Computed values

DFT (PBE) predicts that TaHfC2 (P-6m2, hexagonal) has a formation enthalpy of -0.68 eV/atom.
HSE06@PBE predicts that wurtzite ZnSe (-0.5% [0001] uniaxial strain) has a calculated energy band gap of 2.46 eV. When unstrained ZnSe (wurtzite, P63mc) is measured, the band gap is 2.83 eV (300 K).
PBEsol+D3(BJ) gives InGaAl2O6 (Cm) (+0.75% shear strain between [001] and [010]) a calculated energy band gap of 2.10 eV.
CHGNet 0.3.0 (machine-learned potential) gives Ti4CN3 (R-3m, rhombohedral) ((0001) in-plane biaxial strain of +3%) an E(ε) − E(0) of 16.90 meV/atom and an average in-plane normal stress (+ tensile, − compressive) of 9.260 GPa.